Compound; Symmetry; Case; Theory; Remark; Result
cubic diindium trioxide; -; copper substituting for indium (Cu(In)), charge -1, spin 1/2, on the In site with 6 O at a mean 2.19 Å, about C2 symmetry, nucleus: In with 6 O at 2.13 to 2.27 Å, 3.41 Å from the atom with the most spin, mean of 2 alike; HSE06; -; "quadrupolar coupling constant CQ of ¹¹⁵In 153 MHz; quadrupolar asymmetry parameter ηQ 0.78; net unpaired spin inside the atomic Voronoi polyhedron 0.000 electrons"
InGaZnO4; P2/m; N on O's site next to a vacancy of O, Ga and Zn ordered in rows, charge 0, spin 1/2, on the O site with 2 Ga and 2 Zn at a mean 1.99 Å and the O site with 2 Ga and 2 Zn at a mean 2.03 Å, about C1 symmetry, nucleus: In with 6 O at 2.14 to 2.22 Å, 3.6 Å from the atom with the most spin; r2SCAN on HSE06 geometries; "this charge is never the stable one; the sign means little, as η is near 1"; quadrupolar coupling constant CQ of ¹¹⁵In 144 MHz